r2SCAN+rVV10 predicts that Y2ZrN2S2 [P2/c] has a density of 4.73 g/cm³, an energy above competing phases of 31 meV/atom and a cohesive energy of 6.50 eV/atom.
In the lab, Y2O3 (Ia-3) shows a cohesive energy of 7.257 eV per atom (heats of formation). In the lab, Y2O3 (cubic, Ia-3) shows a density of 5.03 g/cm³ (X-ray density). DFT (r2SCAN) gives Y2O3 [P6_3cm] a density of 5.01 g/cm³ and a cohesive energy of 7.12 eV/atom.
Measurements on VOF (rutile, P42/mnm) find a density of 4.46 g/cm³ (directly observed density). r2SCAN+U gives VOF [Pmn2_1] a density of 4.33 g/cm³ and an energy above competing phases of -31 meV/atom.
DFT (r2SCAN) predicts that Ru6Si [P21/m] has a density of 11.30 g/cm³, an energy above competing phases of 121 meV/atom, a cohesive energy of 6.13 eV/atom and a states at Fermi level of 0.73 per eV per atom.
DFT (r2SCAN) gives Mo4Fe3Si5 [Amm2] a density of 7.77 g/cm³, an energy above competing phases of 68 meV/atom, a cohesive energy of 5.29 eV/atom and a states at Fermi level of 0.54 per eV per atom.
r2SCAN+rVV10 gives LaYHfO5 [P212121] (no spin) a density of 7.19 g/cm³ and a cohesive energy of 7.55 eV/atom.
DFT (r2SCAN) predicts that Ba2Ge2Bi [P2_1/m] has a density of 5.52 g/cm³, an energy above competing phases of 56 meV/atom and a cohesive energy of 3.58 eV/atom.
r2SCAN+rVV10 gives FeP3N6 [Ibam] a density of 3.62 g/cm³ and a cohesive energy of 4.89 eV/atom.
DFT (r2SCAN) gives AlNb3O6 [R3m] a density of 5.61 g/cm³, an energy above competing phases of 73 meV/atom, a cohesive energy of 6.69 eV/atom and a states at Fermi level of 0.18 per eV per atom.
DFT (r2SCAN) gives Sr3RuO5 [C2/c] a density of 5.57 g/cm³, an energy above competing phases of 41 meV/atom and a cohesive energy of 5.33 eV/atom.
DFT (PBEsol) predicts that CoPd2Te2 [Ibam] has a density of 9.91 g/cm³, an energy above competing phases of -11 meV/atom and a states at Fermi level of 0.42 per eV per atom.
DFT (r2SCAN) gives MnGaSi [P4/nmm] a density of 6.02 g/cm³, an energy above competing phases of 55 meV/atom, a cohesive energy of 3.75 eV/atom and a states at Fermi level of 0.31 per eV per atom.
DFT (r2SCAN) predicts that BeB2C2 [Pmmn] has a density of 2.33 g/cm³ and a cohesive energy of 6.43 eV/atom.
r2SCAN+U predicts that BaLaMgF7 [P2_1/c] (no spin) has a density of 5.02 g/cm³.
r2SCAN+U+rVV10 gives Cu3Si4O10(OH)2·H2O [P1] a density of 3.61 g/cm³ and an energy above competing phases of 26 meV/atom.
r2SCAN+rVV10 predicts that Mg4BAsSe4 [P63mc] has a density of 4.32 g/cm³, an energy above competing phases of 205 meV/atom and a cohesive energy of 3.74 eV/atom.
r2SCAN+rVV10 gives Cu3In2Ga3P2S6 [I-42m] a density of 4.57 g/cm³, an energy above competing phases of 23 meV/atom and a cohesive energy of 3.87 eV/atom.
Experiment gives Bi (R-3m) a cohesive energy of 2.15 eV per atom (0 K). Experiment gives Bi (rhombohedral, R-3m) a density of 9.8 g/cm³ (298 K). r2SCAN+rVV10 predicts that Bi [Cmce] has a density of 9.81 g/cm³, a cohesive energy of 2.50 eV/atom and a states at Fermi level of 0.16 per eV per atom.
DFT (r2SCAN) predicts that CaZrWN4 [P-1] has a density of 6.00 g/cm³ and a cohesive energy of 6.26 eV/atom.
r2SCAN+rVV10 predicts that Zn3O2Se [P1] has a density of 5.57 g/cm³, an energy above competing phases of 56 meV/atom and a cohesive energy of 3.57 eV/atom.
DFT (r2SCAN) gives SrSc2SiO6 [P2_12_12_1] a density of 3.91 g/cm³, an energy above competing phases of 82 meV/atom and a cohesive energy of 6.64 eV/atom.
Experimentally, B2S3 (amorphous, vitreous) has a density of 1.55 g/cm³. Experimentally, B2S3 (phase not stated) has a cohesive energy of 4.4 eV per atom (heats of formation). DFT (r2SCAN) gives B2S3 [I2_13] a density of 1.74 g/cm³, an energy above competing phases of 85 meV/atom and a cohesive energy of 4.66 eV/atom.
r2SCAN+U+rVV10 predicts that MnSnVO6 [P312] has a density of 5.80 g/cm³ and an energy above competing phases of 64 meV/atom.
DFT (r2SCAN) gives CaBi2ZrS6 [C2/c] a density of 4.60 g/cm³, an energy above competing phases of 24 meV/atom and a cohesive energy of 4.23 eV/atom.
r2SCAN+rVV10 predicts that ScB3S6 [P2_1/c] has a density of 2.22 g/cm³, an energy above competing phases of 49 meV/atom and a cohesive energy of 5.02 eV/atom.
r2SCAN+rVV10 gives CaIn2Sb2 [R-3m] a density of 5.37 g/cm³, an energy above competing phases of -13 meV/atom, a cohesive energy of 3.19 eV/atom and a states at Fermi level of 0.04 per eV per atom.
DFT (r2SCAN) gives Rh5AuC4 [R-3m] a density of 10.43 g/cm³, an energy above competing phases of 277 meV/atom, a cohesive energy of 5.83 eV/atom and a states at Fermi level of 0.66 per eV per atom.
r2SCAN+U predicts that NiFeHfO5 [Pc] has a density of 7.46 g/cm³ and an energy above competing phases of 92 meV/atom.
DFT (r2SCAN) predicts that Mg4BeSi5F30 [P1] has a density of 3.15 g/cm³, an energy above competing phases of 29 meV/atom and a cohesive energy of 5.05 eV/atom.
DFT (r2SCAN) gives CuGaSi2 [Cmmm] a density of 4.61 g/cm³, an energy above competing phases of 43 meV/atom, a cohesive energy of 4.03 eV/atom and a states at Fermi level of 0.15 per eV per atom.
DFT (r2SCAN) gives Ba3SrO3 [Pmmn] a density of 4.69 g/cm³, an energy above competing phases of 55 meV/atom, a cohesive energy of 4.73 eV/atom and a states at Fermi level of 0.21 per eV per atom.
DFT (r2SCAN) predicts that SrGaO [P2/m] has a density of 4.72 g/cm³, an energy above competing phases of 195 meV/atom, a cohesive energy of 4.30 eV/atom and a states at Fermi level of 0.09 per eV per atom.